Simulation summary

Crystal & System & Method & Remark & Result \\
\hline
substrate-free Hf0.5Zr0.5O2 film 6 cation layers thick, cut parallel to the (010) plane of the monoclinic P21/c crystal & 2 H2O adsorbed on each side of the slab per 27 Å² cell, alternating Hf and Zr cation planes & HSE06 on r2SCAN+rVV10 geometries & not checked against measurements & energy above the monoclinic bulk (space group P21/c), with H2O referenced to the free molecule at 0 K -26.5 meV per cation \\
free-standing (110) slab of nonpolar orthorhombic (Pbcn) HfO2 with 4 cation layers & indices for (a, b, c) = (4.9, 5.7, 5.2) Å, 2 H2O(ads) per 39 Å² on each side & r2SCAN on r2SCAN+rVV10 geometries & not checked against measurements & energy above the monoclinic bulk (space group P21/c), with H2O referenced to the free molecule at 0 K 86.1 meV per cation; bulk energy difference ΔE, parent phase minus monoclinic (P21/c) phase 92.7 meV per cation \\